Calculated properties

At the DFT-r2SCAN level, Na2CaAu3As3 (R-3c) shows a calculated band gap E_g of 0.00 eV.

At the DFT-HSE06 level, O3 Si1 Zn1 (Pnma, orthorhombic) shows a calculated band gap E_g of 5.17 eV.

At the r2SCAN+rVV10 level, KTcO₃ (potassium technetium oxide) (Pm-3m, cubic) shows a calculated band gap E_g of 0.00 eV.

According to DFT-HSE06, KIr4Al3As (P4/nmm) has a calculated band gap E_g of 0.00 eV.

According to DFT-HSE06, C1 O5 Y2 (C2/c, monoclinic) has a calculated band gap E_g of 6.17 eV.

According to r2SCAN+rVV10, NaMg₂GaTe₄ (sodium magnesium gallium telluride) (C2/m, monoclinic) has a calculated band gap E_g of 1.60 eV.

At the r2SCAN+U level, La1 Ni1 O4 (P-1, triclinic) shows a calculated band gap E_g of 1.08 eV.

According to r2SCAN+rVV10, Pt₇Te (platinum telluride) (Fm-3m, cubic) has a calculated band gap E_g of 0.00 eV.

At the DFT-r2SCAN level, RbCdBr₃ (rubidium cadmium bromide) (Pnma, orthorhombic) shows a calculated band gap E_g of 2.14 eV.

At the DFT-r2SCAN level, Tb₂CdS₄ (terbium cadmium sulfide) (Pnma, orthorhombic) (remark: 4f levels left out) shows a calculated band gap E_g of 2.68 eV.

According to DFT-r2SCAN, As4 Si3 Te1 Zr4 (Pmm2, orthorhombic) has a calculated band gap E_g of 0.00 eV.

According to DFT-HSE06, Ca₉Y₂O₁₂ (calcium yttrium oxide) (P-3m1, trigonal) has a calculated band gap E_g of 5.49 eV.

According to DFT-r2SCAN, Sc2B3C (Fmmm) has a calculated band gap E_g of 0.00 eV.

According to DFT-r2SCAN, Tl2TiF6 (P63mc) has a calculated band gap E_g of 4.10 eV.

According to DFT-HSE06, Na₂TcN (sodium technetium nitride) (Immm, orthorhombic) has a calculated band gap E_g of 0.00 eV.

At the DFT-r2SCAN level, MnTi6C3O6 (P-31m) shows a calculated band gap E_g of 0.00 eV.

According to r2SCAN+rVV10, Ru2HfSi (Fm-3m) has a calculated band gap E_g of 0.35 eV.

According to DFT-HSE06, Y20Hf9N32 (Cm) has a calculated band gap E_g of 1.32 eV.

According to DFT-r2SCAN, Gd₁₂Al₁₆Hf₃O₄₈ (gadolinium aluminum hafnium oxide) (R-3, rhombohedral) has a calculated band gap E_g of 4.34 eV.

At the DFT-HSE06 level, AgCuInGaSe4 (I-4) shows a calculated band gap E_g of 1.03 eV.

According to DFT-HSE06, rutile HfO₂ has a calculated band gap E_g of 5.64 eV. Experimentally, HfO2 (amorphous) has a band gap of 5.7 eV (electron energy loss spectroscopy).

At the DFT-HSE06 level, SmWN₃ (samarium tungsten nitride) (Pna2₁, orthorhombic) (remark: 4f levels left out) shows a calculated band gap E_g of 2.02 eV.

According to DFT-HSE06, orthorhombic Y₂Mo₃O₁₂ (Pbcn, orthorhombic) has a calculated band gap E_g of 5.47 eV. As measured, Y2Mo3O12 (phase not stated) has an optical gap of 4.1 eV (undoped, sol-gel sample, absorbs water, optical absorption).

At the r2SCAN+rVV10 level, CsMg₄P₃ (cesium magnesium phosphide) (P4/mmm, tetragonal) shows a calculated band gap E_g of 1.69 eV.